DFT results

1. trigonal MnH2O2 [P-3m1, trigonal], constrained to the MgH2O2 lattice: rev-vdW-DF2 electron effective mass 0.40 m₀
2. LaCuOTe [P4/nmm]: DFT (PBEsol) electron effective mass 0.43 m₀
3. tetragonal Sr2ZrHfO6 [P4mm, tetragonal]: r2SCAN+rVV10 electron effective mass 0.58 m₀
4. Y2SiWO8 [I-4], +0.5% uniaxial strain along [001]: DFT (PBEsol) electron effective mass 2.05 m₀
5. Rb2CaH2Cl2 [P4/mmm]: DFT-LDA electron effective mass 0.80 m₀
6. orthorhombic Sr2OCl2 [Cmmm, orthorhombic], at p = 6 GPa: revPBE electron effective mass 0.65 m₀
7. AlInO3 [R32]: DFT (PBE) electron effective mass 0.27 m₀
8. rhombohedral ordered Sc0.5In0.5N [R-3m, rhombohedral]: revPBE electron effective mass 0.21 m₀